Computed values

r²SCAN with HSE06 band edges run on monoclinic trizinc diarsenate (P21/c, no. 14), Al_{Zn}, under growth conditions most conducive to the defect, on the 2a site at (0, 0, 0) (remark: further charges may be stable) finished: formation energy with Fermi level in mid gap = -0.08 eV
r²SCAN+rVV10 with HSE06 band edges run on tetragonal Mg2HgZnSe4 (I-42m, no. 121), V_{Mg}, optimal growth conditions for forming the defect finished: formation energy with Fermi level in mid gap = 1.70 eV
r²SCAN+rVV10 with HSE06 band edges run on orthorhombic Ba5P2O2 (Ima2, no. 46), V_{P}, optimal growth conditions for forming the defect (remark: further charges may be stable) finished: formation energy with Fermi level in mid gap = -0.42 eV
r²SCAN with HSE06 band edges run on NdEr3S6 (P21/m), N on S's site, site 2e at 0.39 0.25 0.56, in the growth that favours it most (remark: further charges may be stable) finished: formation energy with Fermi level in mid gap = 1.45 eV